Formula & Theory & Remark & Work function [eV] \\
\hline
Cu(111) with Ge in a quarter of its top layer & r2SCAN+rVV10 & the added element's arrangement is assumed & 4.8 \\